At the r²SCAN level, ZrRhCu2 (I4/mmm, tetragonal) shows a Zr 4d electron count per atom (filled states) of 3.1, an occupied Zr 4d band center relative to the Fermi level of -3.31 eV, a Rh 4d electron count per atom (filled states) of 8.4, an occupied Rh 4d band center relative to the Fermi level of -3.07 eV, a Cu 3d electron count per atom (filled states) of 9.7 and an occupied Cu 3d band center relative to the Fermi level of -3.36 eV.